When the Hf2PSe2 (0001) surface [R-3m, rhombohedral] is calculated with r²SCAN+rVV10, the workfunction is 5.3 eV.
We ran DFT-r2SCAN on the FeB-type thorium monosilicide (211) surface and found that its workfunction is 3.1 eV.
When the Al2Fe3Th (10-10) surface [P6/mmm, hexagonal] is calculated with DFT-r2SCAN, the workfunction is 3.6 eV.
We ran DFT-r2SCAN on the Cu4La3Si4 (114) surface [Immm, orthorhombic] and found that its workfunction is 3.5 eV.
When the (010) surface of Hf2TiN [Immm] is calculated with DFT-r2SCAN, the workfunction is 3.4 eV.
We ran DFT-r2SCAN on the (110) surface of Pd3Bi2As [Cmc21] and found that its workfunction is 4.2 eV.
When the (111) surface of U3Ge [Pm-3m] is calculated with DFT-r2SCAN, the workfunction is 3.5 eV.
We ran DFT-r2SCAN on the (113) surface of Pt5AgSi [P4/mmm] and found that its workfunction is 5.2 eV.
When the Mn2SmSi2 (116) surface [I4/mmm, tetragonal] is calculated with DFT-r2SCAN, the workfunction is 3.9 eV.
When the In3AuZr4 (104) surface [P4/mmm, tetragonal] is calculated with DFT-r2SCAN, the workfunction is 4.1 eV.
We ran DFT-r2SCAN on the (01-15) surface of B13C2 [R-3m] and found that its workfunction is 5.0 eV.
When the (0001) surface of RbGa7 [R-3m] is calculated with DFT-r2SCAN, the workfunction is 2.7 eV.
When the LiN2 (11-20) surface [P6_3/mmc, hexagonal] is calculated with r²SCAN+rVV10, the workfunction is 2.7 eV.
When the Fe2TaB2 (110) surface [I4/mmm, tetragonal] is calculated with DFT-r2SCAN, the workfunction is 4.2 eV.
When the Ba4As3 (100) surface [I-43d, cubic] is calculated with DFT-r2SCAN, the workfunction is 2.2 eV.
When the RhNbGe (210) surface [Pnma, orthorhombic] is calculated with r²SCAN+rVV10, the workfunction is 4.7 eV.
We ran r²SCAN+rVV10 on the (001) surface of Ta2Se [P4/nmm] and found that its workfunction is 3.8 eV.
We ran DFT-r2SCAN on the Rh2CaSi (110) surface [Pnma, orthorhombic] and found that its workfunction is 3.7 eV.
We ran r²SCAN+rVV10 on the CuRh2Ti (210) surface [Fm-3m, cubic] and found that its workfunction is 4.4 eV.
When the (11-2) surface of Fe5Sn [C2/m] is calculated with DFT-r2SCAN, the workfunction is 4.6 eV.
When the Ir6Nb2B (111) surface [Fm-3m, cubic] is calculated with DFT-r2SCAN, the workfunction is 5.2 eV.
We ran DFT-r2SCAN on the Ti8Al7SbN16 (01-3) surface [P-1, triclinic] and found that its workfunction is 2.7 eV.
We ran DFT-r2SCAN on the SnAg2Lu2 (210) surface [P4/mbm, tetragonal] and found that its workfunction is 4.0 eV.
When the (121) surface of Ti4Al [Imma] is calculated with DFT-PBEsol, the workfunction is 4.1 eV.